Calculations on the Ba-Al-Sn compound Ba2Al3Sn [Pmm2] with GGA-PBEsol yield an average DOS within approximately ±0.2 eV of the Fermi level of 0.551 states/eV per atom, a Voigt–Reuss–Hill shear modulus of 31.05 GPa, a Hill-averaged Young's modulus of 74.37 GPa, a ħω_p (directional average) of 2.422 eV, a bulk resistivity × MFP, directional mean of 30.45 10⁻¹⁶ Ω m² and a ν (Hill average) of 0.198.
With rev-vdW-DF2, we obtain for the La-Ag-Zn compound LaAg2Zn [R-3m] (on the lattice of SrAg2Zn) an average DOS within approximately ±0.2 eV of the Fermi level of 0.881 states/eV per atom and an average Fermi velocity of 4.054 10⁵ m/s.
Experimentally, Mn3Sn (phase not stated) has an ordered moment of 3 μB (for Mn, approximate, non-collinear 120 degree order). With HSE, we obtain for the Mn-Sn compound Mn3Sn [Fm-3m] (remark: not the ground state) an average DOS within approximately ±0.2 eV of the Fermi level of 0.558 states/eV per atom, a spin polarisation near the Fermi level of -70.27 % and a largest on-site spin moment of 4.320 μ_B.
Calculations on the Mg-Li-Ag compound Mg4LiAg2 [R-3m] (on the lattice of Mg4PdAg2) with rev-vdW-DF2 yield an average DOS within approximately ±0.2 eV of the Fermi level of 0.366 states/eV per atom.
With r²SCAN, we obtain for barium yttrium copper germanide (BaYCu2Ge2) [P-3m1] an average DOS within approximately ±0.2 eV of the Fermi level of 0.446 states/eV per atom, a ħω_p (directional average) of 3.126 eV, an intraband plasma frequency ωp (E ∥ ab) of 3.331 eV, a c-axis unscreened plasma energy of 2.668 eV, a bulk resistivity × MFP, directional mean of 24.12 10⁻¹⁶ Ω m² and a ρ0λ within the basal plane of 22.47 10⁻¹⁶ Ω m².
With GGA-PBEsol, we obtain for C1 S3 Y4 [I4/mmm] an average DOS within approximately ±0.2 eV of the Fermi level of 0.293 states/eV per atom, a Voigt–Reuss–Hill shear modulus of 70.18 GPa, a Hill-averaged Young's modulus of 172.3 GPa, an elastic modulus C11 of 263.6 GPa, an elastic modulus C12 of 30.00 GPa and an elastic modulus C13 of 31.22 GPa.
Calculations on Sn2GeSi [P3m1] (-0.75% biaxial strain in the (11-20) plane) with DFT-LDA yield an average DOS within approximately ±0.2 eV of the Fermi level of 0.250 states/eV per atom and an average Fermi velocity of 4.314 10⁵ m/s.
With SCAN+rVV10, we obtain for ordered Si0.5Ge0.25Sn0.25 [P3m1] (-2% biaxial strain in the (10-10) plane) an average DOS within approximately ±0.2 eV of the Fermi level of 0.100 states/eV per atom.
With BLYP, we obtain for strontium ruthenium cobalt arsenide (SrRuCoAs2) [I-4m2] an average DOS within approximately ±0.2 eV of the Fermi level of 0.465 states/eV per atom.
Calculations on the Ru-Cu-Ga-Al compound RuCuGaAl [F-43m] with GGA-PBEsol yield an average DOS within approximately ±0.2 eV of the Fermi level of 0.437 states/eV per atom, an average Fermi velocity of 6.476 10⁵ m/s, a Voigt–Reuss–Hill shear modulus of 37.34 GPa, a Hill-averaged Young's modulus of 104.7 GPa, an elastic modulus C11 of 184.9 GPa and an elastic modulus C12 of 172.8 GPa.
Calculations on tungsten niobium carbide (WNbC) [P-3m1] with WC yield an average DOS within approximately ±0.2 eV of the Fermi level of 0.392 states/eV per atom.
With HSE, we obtain for tantalum tungsten niobium phosphide (TaWNb2P4) [Fmm2] (on the lattice of TaWMo2P4) an average DOS within approximately ±0.2 eV of the Fermi level of 0.237 states/eV per atom.
With rev-vdW-DF2, we obtain for the Nb-Mo compound Nb2Mo [Cmcm] an average DOS within approximately ±0.2 eV of the Fermi level of 0.823 states/eV per atom.
Calculations on Hf1 Se1 Te1 [P3m1] (at 3 GPa) with DFT-LDA yield an average DOS within approximately ±0.2 eV of the Fermi level of 0.287 states/eV per atom.
Calculations on the Pd-Au-In compound PdAuIn2 [P-3m1] (+1.5% biaxial strain in the (0001) plane) with HSE12 yield an average DOS within approximately ±0.2 eV of the Fermi level of 0.341 states/eV per atom, an average Fermi velocity of 11.07 10⁵ m/s, a total energy per atom referenced to zero strain of 3.974 meV/atom and a half-trace of the in-plane stress tensor (compression negative) of 2.169 GPa.
Calculations on SrPdNi4 [P-6m2] with HSE12s (remark: doubtful: the run may have ended in a false, metastable or unconverged electronic or spin state) yield an average DOS within approximately ±0.2 eV of the Fermi level of 0.413 states/eV per atom, a spin polarisation near the Fermi level of -51.85 % and a largest on-site spin moment of 1.571 μ_B.